DFT results

Formula & System & Method & Remark & Zero-point energy correction to the reaction energy from the separated reactants to the product [eV] \\
\hline
adsorbate-free Si(001)-2×1 with SB steps in the rebonded configuration & reaction Si3H8(g) → SiH(SiH3)2* + H* (dissociative adsorption) at two neighbouring rebonded atoms at a step's foot (bare Si and bare Si), 4.73 nm² surface cell & r2SCAN+rVV10 & a structure isn't fully relaxed; other bonds change too; the steps were kept buckled, though a level form with spins is lower in some methods & 0.05 \\